Computed values

PBEsol predicts that AgIrNd2 (P2_1/m) has a bulk modulus of 84 GPa.
r2SCAN+rVV10 gives PdLa2BaO5 (P4/mbm) a bulk modulus of 127 GPa.
r2SCAN gives Al2O3 (Pna21) a bulk modulus of 223 GPa. As measured, Al2O3 (corundum, R-3c) has a bulk modulus of 254 GPa (polycrystal, 298 K).
r2SCAN gives InMn7N2 (P4/mmm) a bulk modulus of 108 GPa.